InGaZnO4 (amorphous, low density, 4.75 g/cm³), Ga atom (with a share of the trapped electrons; neighbours O at 1.83, 1.88 and 1.93 Å; nearest metal Ga at 2.42 Å; 2.96 Å from the defect) at interstitial H (charge -1; as a hydroxyl; nearest metals Ga at 2.4 Å, Zn at 2.6 Å, In at 2.6 Å, Ga at 3.0 Å and Ga at 3.1 Å) by HSE06 on r2SCAN geometries (remark: such values missed their lab check; a learned potential made the glass; metals trap two of the electrons, and in HSE06 such forms are almost never as stable as charge +1; includes a lasting rearrangement of the glass) => gallium-71 quadrupolar coupling C_Q 25.0 MHz, asymmetry parameter of the nuclear quadrupole interaction 0.82
a-InGaZnO (In:Ga:Zn = 1:3:2), Ga atom (bonded to 5 O; 3.57 Å from the defect) at interstitial H (charge -1; as H on metal; nearest metals Zn at 1.6 Å, Ga at 2.2 Å, Zn at 2.7 Å, Ga at 2.9 Å and In at 3.0 Å) by r2SCAN (remark: such values missed their lab check; a learned potential made the glass; usually not the lowest form at this charge) => gallium-71 quadrupolar coupling C_Q 15.2 MHz, asymmetry parameter of the nuclear quadrupole interaction 0.16
Ga2O3 in the amorphous phase, Ga atom (bonded to 4 O; 2.79 Å from the defect) at an O vacancy holding two H (charge 0; as two H on metals; the missing O was bonded to 3 Ga; nearest metals Ga at 1.8 Å, Ga at 1.8 Å, Ga at 2.5 Å, Ga at 3.1 Å and Ga at 3.5 Å) by r2SCAN (remark: such values missed their lab check; a learned potential made the glass) => gallium-71 quadrupolar coupling C_Q -19.6 MHz, asymmetry parameter of the nuclear quadrupole interaction 0.25
a-GaZnO (Ga:Zn = 5:1), Ga atom (bonded to 5 O; 3.66 Å from the defect) at interstitial H (charge +1; as a hydroxyl; nearest metals Zn at 2.4 Å, Ga at 2.6 Å, Ga at 2.6 Å, Zn at 2.8 Å and Zn at 2.8 Å) by HSE06 on r2SCAN geometries (remark: such values missed their lab check; a learned potential made the glass; the sign means little, as η is near 1) => gallium-71 quadrupolar coupling C_Q -8.1 MHz